Crystal; Symmetry; Case; observed; Functional; ρ(300 K) [μΩ·cm]
TaZrSi; Fmmm; -; -; DFT (r2SCAN); 26.9
MoN; P63/mmc, No. 194; +1.5% uniaxial strain along [0001]; -; DFT (r2SCAN); 18.9
Hf4C2SbTe; P-6m2, No. 187; -; -; DFT-PBEsol; 25.2
Sr2AuGe; Amm2; on the lattice of Sr2IrGe; -; DFT-PBEsol; 46.7
HfRu2Ti; P4/mmm, No. 123; -; -; DFT (r2SCAN); 6.0
NbPd6Zn; P4/mmm, No. 123; -; -; DFT-PBEsol; 19.5
Ba2Al7Sn; P-4m2, No. 115; -; -; DFT (r2SCAN); 19.5
rock-salt HfN; -; +0.8% uniaxial strain along [111]; unstrained HfN (cubic, Fm-3m): resistivity 33 μΩ cm (298 K); DFT (r2SCAN); 15.9